Computed values

Sr3CaAl4O10 [P1] / rigid-ion Morse (force field) (remark: doubtful: the cell and its end members may not have kept one structure) / ΔH_mix relative to Ca2Al2O5 (Ima2) and Sr2Al2O5 (Ima2) 3.089 meV/atom
monoclinic SrCaAl2O5 (strontium calcium aluminum oxide) [Cm, no. 8] / r²SCAN+rVV10 (remark: doubtful: it includes the strain energy of another functional's geometry) / ΔH_mix relative to Ca2Al2O5 (Ima2) and Sr2Al2O5 (Ima2) 14.78 meV/atom